Simulation summary

crystal & symmetry & system & functional & single-axis r.m.s. atomic displacement √⟨u²⟩ of Pd at T = 298 K (r2SCAN meta-GGA) [Å] \\
\hline
tetragonal BaPd2P2 & I4/mmm, #139 & element: Pd & r2SCAN, harmonic & 0.165 \\